CaAu4Sn12 (Im-3), (110) slab
functional: DFT (r2SCAN)
surface energy: 0.63 J/m2

NaGaTe2 (I4/mcm)
functional: an optimally tuned hybrid with spin-orbit coupling
computed band gap: 1.02 eV

half-Heusler MgCuSn, (110) slab
functional: DFT (r2SCAN)
remark: on (110), N next to Cu and Mg, H to Mg and Sn
barrier to splitting gaseous NH3 in r2SCAN: 0.36 eV
barrier to splitting adsorbed NH3 in r2SCAN: 1.38 eV
transition-state energy for splitting NH3 in r2SCAN: 0.358 eV
energy of NH3's fragments side by side in r2SCAN: -0.70 eV

Ca2Mn2Ni15 (R-3m)
functional: DFT (r2SCAN)
volume: 12.7 Å³/atom

LaAl2Si2 (P-3m1)
functional: DFT (r2SCAN)
shear modulus: 43 GPa
Young's modulus: 109 GPa

double perovskite barium manganese tungstate, (111) slab
functional: DFT (r2SCAN)
adsorption energy of whole H2 in r2SCAN: -0.08 eV

Na2ZnGe3 (Cm), (20-1) slab
functional: DFT (r2SCAN)
remark: on the Na side of (20−1), N next to Na and Zn, H to Ge and Na
barrier to splitting adsorbed NH3 in r2SCAN: 1.28 eV
barrier to splitting gaseous NH3 in r2SCAN: 0.79 eV
transition-state energy for splitting NH3 in r2SCAN: 0.79 eV

Ca2Sb2O7 (Fd-3m)
functional: r2SCAN+rVV10
magnetic moment: 0.00 μB/atom